Relaxed structures from a DFT study of the gas-phase abstraction W((CH3)3CN)2(N(CH3)2)2 + CH3 → W((CH3)3CN)2(CH3NCH2)(N(CH3)2) + CH4

They can include metastable forms and fragments. Learned potentials proposed many of the starting structures.

A free molecule (12 C, 29 H, 4 N and 1 W atoms, doublet), relaxed in ωB97X-D3(BJ):
46
pbc="F F F"
W -0.072 -0.842 -0.085
C 2.062 -2.473 -1.392
H 2.67 -2.206 -0.53
H 2.436 -3.137 -2.174
N 0.798 -1.943 -1.504
C 0.08 -2.29 -2.727
H -0.897 -1.791 -2.748
H -0.082 -3.381 -2.79
H 0.654 -1.973 -3.615
C -2.745 1.223 -2.448
H -3.218 2.151 -2.811
H -3.536 0.543 -2.095
H -2.229 0.742 -3.293
C -1.751 1.52 -1.315
C -2.477 2.166 -0.127
H -1.767 2.361 0.691
H -3.261 1.493 0.253
H -2.946 3.119 -0.422
C -0.632 2.441 -1.822
H -0.087 1.959 -2.648
H -1.041 3.4 -2.181
H 0.086 2.645 -1.013
N -1.175 0.271 -0.878
C 2.944 0.135 2.51
H 3.657 0.826 2.989
H 2.27 -0.263 3.284
H 3.509 -0.706 2.079
C 2.137 0.85 1.416
C 3.075 1.379 0.321
H 3.803 2.094 0.738
H 3.625 0.546 -0.144
H 2.494 1.884 -0.465
C 1.323 2 2.026
H 1.985 2.739 2.507
H 0.622 1.613 2.781
H 0.739 2.509 1.245
N 1.234 -0.103 0.821
C -2.563 -2.146 1.057
H -2.812 -3.221 0.981
H -2.966 -1.635 0.172
H -3.076 -1.745 1.953
N -1.127 -1.947 1.148
C -0.55 -2.574 2.324
H -0.712 -3.669 2.31
H -1.008 -2.177 3.251
H 0.531 -2.39 2.369

The reactants' complex (13 C, 33 H, 4 N and 1 W atoms, doublet), relaxed in ωB97X-D3(BJ):
51
pbc="F F F"
W -0.302 -0.835 0.234
C -0.86 2.714 -0.875
H 0.046 2.475 -1.454
H -1.265 3.673 -1.237
H -0.577 2.829 0.182
C -1.893 1.59 -1.027
C -3.153 1.911 -0.209
H -2.897 2.021 0.856
H -3.618 2.848 -0.558
H -3.89 1.099 -0.304
C -2.252 1.403 -2.509
H -2.979 0.585 -2.627
H -1.35 1.153 -3.088
H -2.692 2.324 -2.926
N -1.341 0.351 -0.539
C 3.102 -0.152 2.43
H 2.613 -0.736 3.225
H 3.6 -0.853 1.742
H 3.871 0.49 2.891
C 2.065 0.692 1.672
C 1.35 1.643 2.642
H 2.067 2.331 3.12
H 0.598 2.239 2.103
H 0.834 1.07 3.427
C 2.748 1.484 0.549
H 3.512 2.167 0.957
H 3.235 0.797 -0.16
H 2.004 2.077 -0.004
N 1.092 -0.202 1.093
C -0.86 -2.447 2.724
H -1.062 -3.535 2.728
H 0.228 -2.3 2.777
H -1.31 -2.019 3.641
N -1.403 -1.815 1.535
C -2.846 -1.949 1.444
H -3.147 -3.012 1.384
H -3.341 -1.511 2.333
H -3.224 -1.433 0.552
C -0.328 -2.264 -2.426
H 0.26 -1.938 -3.306
H -0.537 -3.344 -2.545
H -1.285 -1.725 -2.437
N 0.392 -2 -1.193
C 1.692 -2.647 -1.161
H 2.324 -2.305 -2.003
H 1.594 -3.746 -1.24
H 2.214 -2.414 -0.223
C 1.746 0.799 -3.047
H 2.518 1.537 -2.819
H 1.361 0.718 -4.066
H 1.345 0.162 -2.256
